Calculated properties

## antipolar Pbca HfO2 (001) slab in vacuum (6 cation layers), planes indexed in a 10.0 Å × 5.2 Å × 5.0 Å cell, no surface passivation, after in-plane cell relaxation, using pre-relaxation areas
r²SCAN on r²SCAN+rVV10 geometries results
remark: not checked against measurements
surface energy γ (mean of both faces): 1.92 J/m2
total energy relative to the bulk m-phase (P21/c): 563.2 meV per cation
polymorph energy of the bulk from which the slab was cut, measured from the monoclinic (P21/c) bulk: 44.1 meV per cation
absolute electrostatic potential energy difference between the vacuum regions on either side of the slab: 0.00 eV

## freestanding Hf0.5Zr0.5O2 membrane with (110) faces and 8 cation layers, derived from the monoclinic P21/c polymorph, alternately stacked Hf and Zr planes, 2 F replacing one O at a coverage of 2 substitution(s) per 38 Å² cell on each face
LDA on r²SCAN+rVV10 geometries results
remark: not checked against measurements
surface energy γ (mean of both faces, relative to the crystal and free HF and H2O at 0 K): -0.28 J/m2
total energy referenced to the monoclinic (P21/c) bulk crystal and isolated HF and H2O at T = 0 K: -84.5 meV per cation
polymorph energy of the bulk from which the slab was cut, measured from the monoclinic (P21/c) bulk: 0.3 meV per cation
reaction energy relative to the bare film per O replaced by 2 F, consuming HF and releasing H2O (negative if favorable): -2.293 eV
absolute electrostatic potential energy difference between the vacuum regions on either side of the slab: 0.04 eV

## antipolar Pbca ZrO2 (211) slab in vacuum (5 cation layers), indexed in a 10.1 × 5.3 × 5.1 Å basis, double-sided H2O adsorption, 4 per side per 91 Å² cell
LDA on r²SCAN+rVV10 geometries results
remark: the same calculation in r2SCAN+rVV10 missed its lab check
surface energy γ (mean of both faces, relative to the crystal and free H2O at 0 K): 0.20 J/m2
E_ads per H2O on the clean slab (negative if exothermic): -1.750 eV